DFT results

PBE+U predicts that CaCr7O12 [Im-3] has a cell parameter a of 7.471 Å.
Experiment gives FeBr3 (R-3) a = 6.42, c = 18.4 Å (α-TiCl3 type, X-ray diffraction) and a density of 4.5 g/cm³ (hexagonal). rVV10 gives rhombohedral iron tribromide [R-3, no. 148] a cell parameter a of 6.480 Å, a unit cell dimension c of 17.86 Å, a mass density of 4.535 g/cm³, an average nearest-neighbor distance ⟨d_NN⟩ of 2.481 Å, a minimum distance from Fe to its nearest neighbors of 2.481 Å and a d_max from Fe to its first coordination shell of 2.667 Å.
PBEsol predicts that rhombohedral GaInNSb [R3m, no. 160] has a cell parameter a of 3.871 Å, a unit cell dimension c of 19.72 Å, a mass density of 6.233 g/cm³, an average nearest-neighbor distance ⟨d_NN⟩ of 2.181 Å, a minimum distance from N to its nearest neighbors of 1.932 Å and a d_max from N to its first coordination shell of 1.932 Å.
PBE predicts that ZrTi2MoSi8 [C222] (-2.4% uniaxial strain along [001]) has a cell parameter a of 8.391 Å, a b lattice parameter of 8.720 Å, a unit cell dimension c of 4.726 Å, a mass density of 4.875 g/cm³, an average nearest-neighbor distance ⟨d_NN⟩ of 2.548 Å and a minimum distance from Zr to its nearest neighbors of 2.654 Å.